Task: estimate the r2SCAN meta-GGA result for a neutral V$_\text{Ti}$ center (site 2 of 3) in Ti$_{5}$NbRu$_{6}$ [Immm, orthorhombic] (24-atom cell).
Answer: average outward breathing displacement of the defect's nearest neighbours 0.036 Å and maximum host-atom displacement Δr$_{max}$ 0.094 Å

Q: What does r2SCAN meta-GGA give for a neutral V$_\text{Co}$ center in Ir$_{2}$CoAl$_{3}$ [P4/mmm, tetragonal] (24-atom cell)?
A: The average outward breathing displacement of the defect's nearest neighbours is -0.037 Å and the maximum host-atom displacement Δr$_{max}$ is 0.039 Å.

Task: estimate the HSE06 hybrid DFT result for a neutral Cd$_\text{Cl}$ center in CsScCdCl$_{6}$ [P312, trigonal] (27-atom cell).
Answer: average outward breathing displacement of the defect's nearest neighbours 0.004 Å and maximum host-atom displacement Δr$_{max}$ 0.656 Å

Task: estimate the r2SCAN meta-GGA result for a neutral La vacancy in LaRh2Cu4 [I4/mmm] (28-atom cell).
Answer: average outward breathing displacement of the defect's nearest neighbours -0.096 Å and maximum host-atom displacement Δr$_{max}$ 0.401 Å